DFT results

- cubic RuSi (ruthenium monosilicide) in Pm-3m, no. 221, Fe dissolved, chemical-potential range limited by precipitation of the pure elements or by vacancies forming spontaneously, without other compounds as competing phases: optB86b-vdW on r2SCAN geometries (remark: the same calculation in r2SCAN missed its lab check; this route is in doubt) equilibrium activation energy of diffusion by Ru vacancies, from its most stable site (Ru-rich) 4.89 eV, equilibrium activation energy of diffusion by Ru vacancies, from its most stable site (Si-rich) 4.29 eV
- tetragonal Ru<sub>2</sub>Al<sub>3</sub> in I4/mmm, no. 139, Zn dissolved, chemical-potential range limited by precipitation of the pure elements or by vacancies forming spontaneously, without other compounds as competing phases: optB86b-vdW on r2SCAN geometries (remark: the same calculation in r2SCAN missed its lab check; this route is in doubt) equilibrium activation energy of diffusion by Ru vacancies, from its most stable site (Ru-rich) 6.69 eV, equilibrium activation energy of diffusion by Al vacancies, from its most stable site (Ru-rich) 2.66 eV, equilibrium activation energy of diffusion by Ru vacancies, from its most stable site (Al-rich) 3.50 eV, equilibrium activation energy of diffusion by Al vacancies, from its most stable site (Al-rich) 5.05 eV